r²SCAN gives Mn substituting for Si at the (011) twin boundary in C54 TiSi2 (most stable site, one solute atom per 1.13 nm², with a the shortest axis and c the longest) a shortest Mn-Si distance from the solute of 2.36 angstrom, a shortest Mn-Ti distance from the solute of 2.55 angstrom, a Mn solute charge from Bader analysis of 0.05 e, an atomic magnetic moment of the Mn solute, Hirshfeld partitioning of 2.96 μB and a Mn solute Voronoi volume of 14.0 Å^3. r²SCAN gives Si-site Mn at the symmetric tilt grain boundary with (112) boundary plane and [1$\bar{1}$0] tilt axis in C11b MoSi$_{2}$ (most stable site, one solute atom per 0.82 nm²) a shortest Mn-Si distance from the solute of 2.40 angstrom, a shortest Mn-Mo distance from the solute of 2.58 angstrom, a Mn solute charge from Bader analysis of 0.57 e, an atomic magnetic moment of the Mn solute, Hirshfeld partitioning of 3.50 μB and a Mn solute Voronoi volume of 15.6 Å^3.